Simulation summary

Q: What does DFT-r2SCAN give for rhombohedral La2MgPtO6 (R-3) (temp. 300 K)?
A: The cubic-to-harmonic force ratio in percent at classical thermal displacements is 15, the 100 × τ_4ph⁻¹/τ_total⁻¹ for heat-carrying modes is 33 and the coherence contribution to lattice thermal conductivity in percent is 25.